Computed values

crystal, space group, case, method, remark, ionization potential [eV]
rhombohedral GeTe (germanium telluride), R-3m, "2D sheet, 2L", r2SCAN+rVV10, -, 4.21
monoclinic Ga3AlSeTe5, Cm, "(010) face, slab thickness = 8.3 Å", GAM, -, 5.17
tetragonal MgCd4Se5, I-4, "(100) face, slab thickness = 4.8 Å", HSE06, -, 6.44
monoclinic Li2Ba2ThS5, C2/m, "(010) face, slab thickness = 8.4 Å", HSE06, -, 5.36
orthorhombic zinc germanium nitride, -, "(010) face, slab thickness = 6.4 Å", HSE06, -, 6.77
tetragonal Mg3BN3 (magnesium boron nitride), P4/mmm, "(110) face, slab thickness = 8.7 Å", BLYP, -, 3.57
Y4Zr3O12, R-3, "(0001) surface, 8.8 Å film", vdW-DF3-opt1, -, 6.86
rhombohedral La2ZnVO6, R-3, "(11-20) face, slab thickness = 8.4 Å", HSE12, doubtful: this k-mesh is coarse for a metal, 6.24